First-principles data

β-Si3N4(0001) surface terminated with 6.0 OH nm⁻² and 6.0 NH nm⁻², reaction O-H* + Ru(EtCp)2 → O-Ru(EtCp)* + EtCpH (Ru(EtCp)2 = bis(ethylcyclopentadienyl)ruthenium) at a full inhibitor layer of (dimethylamino)trimethylsilane (bound by SiMe3(NMe2) + H* → SiC3H9* + C2H7N; 2.0 per nm²), lateral cell area 1.50 nm², under 10 Pa of gas
functional: transition-state theory on optB88-vdW//r2SCAN+rVV10
remark: not checked against measurements; an unconfirmed saddle; the slab has a lower form; with estimated vibrations
log10 of the net rate per site in s⁻¹, ignoring competing reactions (150 °C): -31.0
log10 of the net rate per site in s⁻¹, ignoring competing reactions (250 °C): -25.3
log10 of the net rate per site in s⁻¹, ignoring competing reactions (350 °C): -21.4

the reaction AlCl3* + ScCl3* → AlCl4* + ScCl2* on Al/Sc-terminated Al3Sc(111)
functional: RPBE//rev-vdW-DF2
remark: only an estimate, as no saddle converged; further bonds break past the saddle; the top lies below the separated reactants or products
activation barrier from the separately adsorbed reactants: 0.65 eV

monoclinic Nb6C5
functional: r2SCAN+rVV10//rev-vdW-DF2
remark: not checked against measurements
harmonic enthalpy of formation at 298 K: -0.745 eV/atom

loss of one H atom from adsorbed CH3NH to the Co/Si-terminated CoSi(100) surface, leaving CH2NH* and H*
functional: r2SCAN+rVV10//rev-vdW-DF2
remark: the same calculation in rev-vdW-DF2 missed its lab check; the slab's lower magnetic state isn't used
activation barrier from the adsorbed reactant: 0.81 eV

CH3NC(CH3)NCH2/Ru(10-11)
functional: rev-vdW-DF2
shortest bond from adsorbate C to surface Ru: 2.20 Å
shortest bond from adsorbate N to surface Ru: 2.07 Å
C-H bond length within the adsorbate: 1.15 Å
longest C-N bond length within the adsorbate: 1.46 Å
C-C bond length within the adsorbate: 1.50 Å

SiF2 on Si-terminated CoSi2(111)
functional: r2SCAN+rVV10//rev-vdW-DF2
remark: the same calculation in rev-vdW-DF2 missed its lab check
adsorption energy (negative if bound): -2.57 eV
formation energy (against HF(g), SiH4(g) and H2(g)): -3.43 eV

cleavage of hydrogen from surface-bound HCN, with CN and H both staying adsorbed, on tetragonal MoSi2(112) terminated by silicon
functional: r2SCAN+rVV10//rev-vdW-DF2
remark: the same calculation in rev-vdW-DF2 missed its lab check; the surface itself rearranges
activation barrier from the adsorbed reactant: 1.33 eV

reaction TaO(NH2)⁺(g) → TaO(g) + NH2⁺(g)
functional: ωB97M-V//ωB97X-D3(BJ)
remark: not checked against measurements
dissociation energy at 0 K: 7.86 eV

PH3 adsorbed on Al/Co-terminated CoAl(110)
functional: RPBE//rev-vdW-DF2
remark: the same calculation in rev-vdW-DF2 missed its lab check on binding energies
harmonic free energy of adsorption at 10 Pa (200 °C): 0.01 eV
harmonic free energy of adsorption at 10 Pa (300 °C): 0.24 eV
harmonic free energy of adsorption at 10 Pa (400 °C): 0.46 eV

amorphous SiO2 with 4.1 F per nm², etch step (*O)SiF3 + FNO(g) → *ONO + SiF4(g) (FNO breaking the last Si-O back bond; once the site has reacted with 1 HF), at the Si that starts bonded to F at 1.56, F at 1.57, F at 1.57 and O at 1.61 Å, whose 1.61 Å bond breaks, 1.45 nm² cell
functional: HSE06-D3(BJ)//r2SCAN+rVV10 with a ωB97M-V cluster correction
remark: not checked against measurements; one patch of a glass that a learned potential made; one site of one small amorphous model; the surface is metastable, as it has a lower form
adsorption energy before reaction (negative if bound): -0.18 eV
reaction energy (from the separated reactants to the separated products): -0.01 eV
reaction energy (from the separated reactants to the adsorbed products, before desorption): -0.24 eV
desorption energy of the gaseous product: 0.23 eV

amorphous InGaZnO4, O atom (bonded to 1 In, 2 Ga and 1 Zn; 3.53 Å from the defect) at an O vacancy holding one H (charge -1; as H on metal; the missing O was bonded to 3 In and 1 Ga; nearest metals In at 1.6 Å, In at 1.8 Å, In at 2.2 Å, Zn at 3.5 Å and Ga at 3.6 Å)
functional: LAK on r2SCAN geometries
remark: such values missed their lab check; a learned potential made the glass; metals trap two of the electrons, and in HSE06 such forms are almost never as stable as charge +1
quadrupole coupling C_Q of ¹⁷O: -2.35 MHz

free pair of neutral scandium and thallium atoms, spin-polarized (unrestricted), lowest state found
functional: scalar-relativistic ωB97M-V
remark: unlike r2SCAN's
net number of unpaired spins (0.9 Å apart): 2
net number of unpaired spins (1.2 Å apart): 2
net number of unpaired spins (1.3 Å apart): 2
net number of unpaired spins (1.6 Å apart): 2